DFT results

Formula; Symmetry; System; Method; Remark; Substitution energy [eV]
GaCrV6; Pm-3, cubic; indium atom occupying a gallium lattice site, substitution level 1/4; TM; doubtful: it includes the strain energy of another functional's geometry; 1.57
V6Cr7; R-3m; Mo substituting for V (15-fold site), 1 in 24; r²SCAN+rVV10; -; -0.05
TaSe2; -; niobium atom occupying a tantalum lattice site in a sheet, substitution level 1/12; MACE-MPA-0 (machine-learned potential); -; -0.24
Cu3AsSe4; I-42m; Nb substituting for Cu (site 2 of 2), 1 in 15; BEEF-vdW; doubtful: it includes the strain energy of another functional's geometry; -0.97
Hg2Rh; P4/mmm, tetragonal; zinc atom occupying a mercury lattice site, substitution level 1/16; WC; doubtful: it includes the strain energy of another functional's geometry; -0.08
IrRhCuSi; F-43m; Li substituting for Cu, 1 in 8; DFT (LDA); doubtful: it includes the strain energy of another functional's geometry; -1.49
PtTiS2Se2; Pm, monoclinic; antimony atom occupying a selenium lattice site (next to 1 Pt and 2 Ti), substitution level 1/8; DFT-r2SCAN; doubtful: it includes the strain energy of another functional's geometry; 1.24
ilmenite-type MgGeO3; -; titanium atom occupying a germanium lattice site, substitution level 1/8; DFT-PBEsol; -; -3.77
PdCoFe6; R-3m, rhombohedral; ruthenium atom occupying an iron lattice site (next to 1 Co, 10 Fe and 3 Pd), substitution level 1/24; DFT-r2SCAN; -; 0.85
MoHfO4; I41/amd, tetragonal; bismuth atom occupying a molybdenum lattice site, substitution level 1/4; WC; doubtful: it includes the strain energy of another functional's geometry; 2.10
IrTa; Pmma, orthorhombic; molybdenum atom occupying a tantalum lattice site (site 2 of 2), substitution level 1/12; rev-vdW-DF2; doubtful: it includes the strain energy of another functional's geometry; 0.46
orthorhombic ZnCu2SiS4; -; antimony atom occupying a copper lattice site, substitution level 1/8; SG4; doubtful: it includes the strain energy of another functional's geometry; 3.07
Ti2ScSr3O9; P-3m1, trigonal; lanthanum atom occupying a strontium lattice site (site 2 of 2), substitution level 1/6; DFT-HSE06; -; -4.20
c-BN; -; gallium atom occupying a boron lattice site, substitution level 1/27; MACE-MPA-0 (machine-learned potential); -; 4.58
V3B2; P4/mbm, tetragonal; gold atom occupying a vanadium lattice site (12-fold site), substitution level 1/18; DFT (LDA); doubtful: it includes the strain energy of another functional's geometry; 1.99
PdSe2; Pa-3, cubic; sodium atom occupying a palladium lattice site, substitution level 1/8; DFT-r2SCAN; -; -1.10
Cu2ZnGeTe4; I-42m; Sn substituting for Cu, 1 in 8; PET-OMAD-S (machine-learned potential); -; 1.15
GeS2; I-42d, tetragonal; vanadium atom occupying a germanium lattice site, substitution level 1/16; SevenNet-0 (machine-learned potential); -; -1.17
LaY2AlC; P2/m; Ba substituting for La, 1 in 6; MACE-MPA-0 (machine-learned potential); -; 1.58
AlCoRuTa; F-43m, cubic; silicon atom occupying an aluminum lattice site, substitution level 1/8; SevenNet-l3i5 (machine-learned potential); -; 0.76
Pt2Si; P31m, trigonal; tungsten atom occupying a platinum lattice site (4-fold site), substitution level 1/18; DFT-r2SCAN; doubtful: it includes the strain energy of another functional's geometry; 2.64
PdRh2MgB; P2/m, monoclinic; copper atom occupying a palladium lattice site, substitution level 1/6; DFT-r2SCAN; -; 0.28
ordered InSe0.125S0.875; Pm, monoclinic; bromine atom occupying a sulfur lattice site (site 1 of 7), substitution level 1/14; r²SCAN+D3(BJ)-ATM; -; 0.95
MoSi2-type Ti2Pd; I4/mmm; Ru substituting for Ti, 1 in 18; PET-MAD-S 1.6 (machine-learned potential); -; 0.02